Calculated properties

polar orthorhombic (Pca21) HfO2 with Y on 3.12% of the cation sites and Ta on 3.12% of the cation sites, relaxed lattice parameters and positions (zero stress), one Hf30YTaO64 SQS, no configurational averaging | PBEsol (remark: not checked against measurements) | average ion-clamped dielectric constant ε_∞ 5.15
o-Hf0.5Zr0.5O2 (Pca2₁, polar), relaxed lattice parameters and positions (zero stress), one Hf16Zr16O64 SQS, no configurational averaging | LDA (remark: not checked against measurements) | average ion-clamped dielectric constant ε_∞ 5.33
P21/c Hf0.5Zr0.5O2 with 6.25% of the cations replaced by C, relaxed lattice parameters and positions (zero stress), one Hf15Zr15C2O64 SQS, no configurational averaging | r2SCAN (remark: not checked against measurements) | average ion-clamped dielectric constant ε_∞ 4.54
vacancy-compensated 12.5 cation% Y-doped HfO2 in the polar Pca21 structure (3.12% of O sites vacant, layer-by-layer dopant filling of adjoining cation planes stacked along a), supercell of Hf28Y4O62, σ_ij = 0 for all components | r²SCAN+rVV10 (remark: not checked against measurements) | average ion-clamped dielectric constant ε_∞ 4.59